Calculated properties

According to GGA-PBEsol, a lone Rh adatom at a step of Cu(100) whose edge runs along a close-packed row (remark: the adatom is metastable, as it's lower once it enters or rearranges the surface) has a step-foot site energy referenced to the terrace of -0.606 eV.